Cl in place of one Si atom in the top plane of the Si-terminated C49-TiSi2(021) surface, axes a < c < b, Cl relaxes off the site by rev-vdW-DF2 (remark: the real surface would probably be partly covered by its own adatoms) => height of the chlorine atom over the uppermost atoms of the pristine surface 0.83 Å, Cl off-centering distance 1.71 Å, shortest Cl–Ti distance 2.48 Å, Cl Bader charge -0.66 e, greatest distance moved by a host atom 0.21 Å